Calculated properties

H-covered Si(001)-2×1, reaction SnH4(g) + H* → SnH3* + H2(g) (exchange with a surface group; the two bonds swap partners) at a surface Ge atom next to Ge, 2.36 nm² cell by transition-state theory on rev-vdW-DF2//r2SCAN+rVV10 (remark: not checked against measurements) => common logarithm of the barrier-crossing frequency per free site, in s⁻¹, from the gas at 1 Torr and 400 °C -7.9, common logarithm of the barrier-crossing frequency per free site, in s⁻¹, from the gas at 1 Torr and 600 °C -5.3, common logarithm of the barrier-crossing frequency per free site, in s⁻¹, from the gas at 1 Torr and 800 °C -3.6, common logarithm of the barrier-crossing frequency per free site, in s⁻¹, from the gas at 1 Torr and 1000 °C -2.5, log k (base 10, s⁻¹) referenced to the adsorbed state, T = 400 °C 0.4
(101) surface of α-cristobalite SiO<sub>2</sub> with a single-silanol density of 4.9 nm⁻², etch step (*O)2Si(OH)2 + HCOOH(g) → (*O)Si(OCHO)(OH)2 + *OH (HCOOH breaking the Si-O back bond; once the site has reacted with 1 H2O), 1.63 nm² cell by transition-state theory on HSE06-D3(BJ)//r2SCAN+rVV10 with a CCSD(T) cluster correction (remark: r2SCAN+rVV10 missed its lab check on barriers) => log10 of the elementary-step rate per free surface site in s⁻¹ from the gas at p = 1 Torr and T = 250 °C -6.9, log10 of the elementary-step rate per free surface site in s⁻¹ from the gas at p = 1 Torr and T = 600 °C -3.9, decadic logarithm of the barrier-crossing rate constant in s⁻¹ from the adsorbed state at 25 °C -13.0, decadic logarithm of the barrier-crossing rate constant in s⁻¹ from the adsorbed state at 250 °C -2.2, decadic logarithm of the barrier-crossing rate constant in s⁻¹ from the adsorbed state at 600 °C 3.5
clean Si<sub>0.25</sub>Ge<sub>0.75</sub>(001)-(2×1) surface of a layer commensurate with the silicon lattice (−3.0% in-plane strain), reaction SiH4(g) → SiH3* + H* (dissociative adsorption) at the two atoms of one dimer (bare Si and bare Si), 2.36 nm² cell by transition-state theory on rev-vdW-DF2//r2SCAN+rVV10 (remark: r2SCAN+rVV10 missed its lab check on barriers; one random arrangement of the alloy) => common logarithm of the barrier-crossing frequency per free site, in s⁻¹, from the gas at 1 Torr and 300 °C 1.5, common logarithm of the barrier-crossing frequency per free site, in s⁻¹, from the gas at 1 Torr and 400 °C 1.8, common logarithm of the barrier-crossing frequency per free site, in s⁻¹, from the gas at 1 Torr and 500 °C 1.9, log k (base 10, s⁻¹) referenced to the adsorbed state, T = 300 °C 8.7, log k (base 10, s⁻¹) referenced to the adsorbed state, T = 400 °C 9.2, log k (base 10, s⁻¹) referenced to the adsorbed state, T = 500 °C 9.6
dimer-reconstructed Ge(100)-(2×1) surface with each dimer atom capped by one Cl, etch step (*Ge)GeCl3 + H(g) → *Ge• + GeHCl3(g) (H• breaking the last Ge-Ge back bond; once the site has reacted with 2 Cl2), 1.28 nm² cell by transition-state theory on HSE06-D3(BJ)//r2SCAN+rVV10 (remark: this method missed its lab check on barriers; includes the strain of a crowded layer; semilocal DFT tends to lower or remove radicals' barriers) => log10 of the gas-surface reaction rate per open site in s⁻¹ at 1 Torr and 25 °C, gas phase as the initial state -0.5, log10 of the gas-surface reaction rate per open site in s⁻¹ at 1 Torr and 250 °C, gas phase as the initial state 1.9, log10 of the gas-surface reaction rate per open site in s⁻¹ at 1 Torr and 600 °C, gas phase as the initial state 3.2
fluorine-passivated Si(100)-2×1 surface with one fluorine atom on each dimer atom, etch step (*O)(*Si)(*SiF)SiF + HF(g) → (*Si)(*SiF)SiF2···*OH (HF adding across the Si-O back bond; O inserted in one of its back bonds), 1.18 nm² cell by transition-state theory on rev-vdW-DF2//r2SCAN+rVV10 (remark: r2SCAN+rVV10 missed its lab check on barriers) => log10 of the elementary-step rate per free surface site in s⁻¹ from the gas at p = 1 Torr and T = 25 °C -8.4, log10 of the elementary-step rate per free surface site in s⁻¹ from the gas at p = 1 Torr and T = 250 °C -3.6, log10 of the elementary-step rate per free surface site in s⁻¹ from the gas at p = 1 Torr and T = 600 °C -1.1, decadic logarithm of the barrier-crossing rate constant in s⁻¹ from the adsorbed state at 25 °C -4.6, decadic logarithm of the barrier-crossing rate constant in s⁻¹ from the adsorbed state at 250 °C 2.4, decadic logarithm of the barrier-crossing rate constant in s⁻¹ from the adsorbed state at 600 °C 6.1
OH-covered a-InGaZnO<sub>4</sub> with 6.9 OH nm⁻², reaction O-Mg(C5H5)* + H2O → O-Mg(OH)* + CpH (co-reactant's ligand exchange; following O-H* + MgCp2 → O-Mg(C5H5)* + CpH; the grafted Mg is bonded to one O and one OH of the surface), 1.16 nm² cell by transition-state theory on r2SCAN+rVV10 (remark: this method missed its lab check on barriers; one patch of a glass that a learned potential made; the products lie above the transition state) => common logarithm of the barrier-crossing frequency per free site, in s⁻¹, from the gas at 1 Torr and 400 °C 4.8, log k (base 10, s⁻¹) referenced to the adsorbed state, T = 100 °C 4.1, log k (base 10, s⁻¹) referenced to the adsorbed state, T = 200 °C 6.0, log k (base 10, s⁻¹) referenced to the adsorbed state, T = 300 °C 7.3, log k (base 10, s⁻¹) referenced to the adsorbed state, T = 400 °C 8.2
amorphous Si3N4 with 4.3 F and 4.3 NH per nm², etch step (*N)SiF3 + HF(g) → *NH + SiF4(g) (HF breaking the last Si-N back bond; once the site has reacted with 2 HF), at the Si that starts bonded to F at 1.57, F at 1.58, F at 1.58 and N at 1.67 Å, whose 1.67 Å bond breaks, 1.16 nm² cell by transition-state theory on rev-vdW-DF2//r2SCAN+rVV10 (remark: r2SCAN+rVV10 missed its lab check on barriers; its edge-sharing tetrahedra may be unusually reactive; one patch of a glass that a learned potential made; one site of one small amorphous model; the surface is metastable, as it has a lower form) => log10 of the elementary-step rate per free surface site in s⁻¹ from the gas at p = 1 Torr and T = 25 °C -7.4, log10 of the elementary-step rate per free surface site in s⁻¹ from the gas at p = 1 Torr and T = 250 °C -3.4, log10 of the elementary-step rate per free surface site in s⁻¹ from the gas at p = 1 Torr and T = 600 °C -1.1, decadic logarithm of the barrier-crossing rate constant in s⁻¹ from the adsorbed state at 25 °C -2.6, decadic logarithm of the barrier-crossing rate constant in s⁻¹ from the adsorbed state at 250 °C 3.3, decadic logarithm of the barrier-crossing rate constant in s⁻¹ from the adsorbed state at 600 °C 6.4
hydroxylated m-HfO<sub>2</sub> (001) surface, bridging OH density 7.6 nm⁻², etch step *Hf + *OH + HI(g) → *Hf-I + H2O(g) (HI turning OH into H2O), 1.06 nm² cell by transition-state theory on ωB97M-V//r2SCAN+rVV10 (remark: not checked against measurements; a barrierless path may exist; the products lie above the transition state) => log10 of the gas-surface reaction rate per open site in s⁻¹ at 1 Torr and 250 °C, gas phase as the initial state 4.3, log10 of the gas-surface reaction rate per open site in s⁻¹ at 1 Torr and 600 °C, gas phase as the initial state 3.6, common logarithm of the elementary-step rate constant in s⁻¹ at 25 °C, referenced to the adsorbed state 7.8, common logarithm of the elementary-step rate constant in s⁻¹ at 250 °C, referenced to the adsorbed state 9.6, common logarithm of the elementary-step rate constant in s⁻¹ at 600 °C, referenced to the adsorbed state 10.5
(111)-oriented copper with a clean surface, etch step CCl4(g) → CCl3 (on 3 Cu) + Cl (on 3 Cu), where the CCl3 is held only through its Cl, with no bond from its C to the surface (CCl4 breaking its C-Cl bond), 0.88 nm² cell by transition-state theory on rev-vdW-DF2//r2SCAN+rVV10 (remark: not checked against measurements) => log10 of the gas-surface reaction rate per open site in s⁻¹ at 1 Torr and 250 °C, gas phase as the initial state 4.5, log10 of the gas-surface reaction rate per open site in s⁻¹ at 1 Torr and 600 °C, gas phase as the initial state 3.9, common logarithm of the elementary-step rate constant in s⁻¹ at 25 °C, referenced to the adsorbed state 11.3, common logarithm of the elementary-step rate constant in s⁻¹ at 250 °C, referenced to the adsorbed state 11.9, common logarithm of the elementary-step rate constant in s⁻¹ at 600 °C, referenced to the adsorbed state 12.3